First-principles data

LiBaPb<sub>2</sub>MgF<sub>9</sub> [No. 8] | an optimally tuned hybrid with spin-orbit coupling | computed electronic band gap: 7.66 eV
K<sub>3</sub>Mn<sub>2</sub>F<sub>7</sub> [No. 139] | r2SCAN | ρ<sub>calc</sub>: 3.19 g/cm³ | signed distance to the hull of all other phases (positive above): -1 meV per atom | atomisation energy per atom: 4.25 eV atom⁻¹
NiCoFe<sub>2</sub>Se<sub>8</sub> [No. 14] | r2SCAN+rVV10 | minimum plasma energy ħω_p over all directions: 0.36 eV | ω<sub>p</sub> (maximum over directions): 1.09 eV | square root of the Fermi-surface average of v_F²: 1.63 10⁵ m/s | product of bulk resistivity and electron mean free path: 146.4 10⁻¹⁶ Ω m² | (ρλ)_min (best transport axis): 80.3 10⁻¹⁶ Ω m² | product of bulk resistivity and mean free path along the least favourable axis: 963.3 10⁻¹⁶ Ω m²
BaMg<sub>2</sub>Mo<sub>3</sub>O<sub>12</sub> [No. 176] | G0W0@r2SCAN | computed direct–fundamental quasiparticle gap difference (G₀W₀, electron–hole interaction neglected): 0.02 eV
Ta<sub>2</sub>NbAu(001) slab [No. 131] | r2SCAN | surface energy per unit area: 2.50 J m⁻²
Eu<sub>2</sub>RhSi<sub>3</sub> [No. 25] | r2SCAN | site magnetic moment (max.): 6.75 μB | μ_0M_s: 0.01 T | absolute DOS spin polarization at E<sub>F</sub>: 2 % | energy by which FM order is favored over the best competing order: -3 meV per magnetic atom
Cu<sub>3</sub>W<sub>2</sub>Re<sub>2</sub>O<sub>12</sub> [No. 12] | r2SCAN | net spin moment: 0.00 μB per atom
RbRu<sub>2</sub>O<sub>5</sub>(OH) [No. 44] | r2SCAN+rVV10 | volume per atom: 11.6 Å^3/atom
VNi<sub>8</sub>Ga [No. 83] | r2SCAN+rVV10 | volume per atom: 10.8 Å^3/atom
CoNb<sub>3</sub>S<sub>6</sub> [No. 182] | r2SCAN | net spin moment: 0.24 μB per atom
Ce<sub>4</sub>BiO<sub>4</sub>I [No. 123] | r2SCAN+rVV10 | site magnetic moment (max.): 0.89 μB | μ_0M_s: 0.22 T | absolute DOS spin polarization at E<sub>F</sub>: 100 % | energy by which FM order is favored over the best competing order: 3 meV per magnetic atom
CuFeF<sub>6</sub> [No. 13] | PBE | site magnetic moment (max.): 3.37 μB | μ_0M_s: 0.00 T | absolute DOS spin polarization at E<sub>F</sub>: 0.0 % | energy by which FM order is favored over the best competing order: -53 meV per magnetic atom
KCuMnTe<sub>2</sub> [No. 119] | r2SCAN | formation energy: -0.72 eV atom⁻¹
LiMg<sub>2</sub>AlO<sub>4</sub> [No. 65] | r2SCAN | net spin moment: 0.00 μB per atom
LuAgSn [No. 186] | r2SCAN | elastic shear modulus: 44 GPa | modulus of elasticity: 112 GPa
Ru2VGa [Fm-3m] | r2SCAN | ratio of the DOS at E<sub>F</sub> to the average DOS on the emptier side: 0.23 | avg. density of states g(E) (emptier side): 0.57 per eV per atom